CHGNet 0.3.0 (machine-learned potential) run on WMo (Cmmm), +2.4% (100) biaxial strain, out-of-plane dimension fixed (remark: without LO-TO splitting) finished: top zone-centre optical mode = 95 cm-1
DFT (r2SCAN) run on HfO2 (hafnium oxide) (C2/m), -0.8% biaxial strain parallel to (100) (remark: doubtful) finished: reciprocal of the direction-averaged inverse hole effective mass = 3.834 mₑ
LAK run on Y2ScAlO6 (P4/mmm) finished: effective mass of electrons = 0.52 mₑ
rev-vdW-DF2 run on β-SnS (Cmcm) finished: lattice constant a = 4.086 Å, lattice parameter b = 11.52 Å, lattice parameter c = 4.101 Å, density ρ = 5.189 g/cm³, mean nearest-neighbour distance = 2.604 Å, min. S–1NN distance = 2.604 Å [observed: SnS (orthorhombic, Pnma): density 5.22 g/cm³ (298 K)]
DFT-LDA run on SnSi3 (P3m1), +0.8% uniaxial deformation along [11-20] (remark: without LO-TO splitting) finished: top zone-centre optical mode = 461 cm-1
hybrid DFT (HSE06) run on ZrGeO4 (zirconium germanate) (P4/nbm) finished: computed energy gap = 5.35 eV
MACE-MPA-0 (machine-learned potential) run on GaSbO4 (gallium antimonate) (P3121) finished: elastic modulus C44 = 15.23 GPa, VRH Poisson's ratio = 0.287, speed of sound (longitudinal, polycrystalline) = 3.061 km/s, shear sound speed (polycrystalline) = 1.673 km/s, Debye temperature from elastic wave velocities = 220.0 K
PET-OMAD-S (machine-learned potential) run on Hf3Si3N8 (R3) finished: volume per atom = 11.6 Å3/atom
DFT (PBE) run on RhCuAl2 (P4mm), +2% (001) biaxial strain, out-of-plane dimension fixed (remark: doubtful) finished: direction-averaged in-plane stress σ_ip (positive for tension) = 5.271 GPa
DFT (PBE) run on WOs2Al (Fm-3m) finished: computed energy gap = 0.00 eV
PBE+D3(BJ) run on Al2SeS (P-6m2), +0.75% biaxial strain in the (0001) plane finished: strain component in the direction normal to (0001) = -0.393 %
DFT (PBE) run on LiAgGeO3 (Pmm2), uniaxial strain ∥ [001]: +1%, transverse dimensions constant finished: computed energy gap = 0.62 eV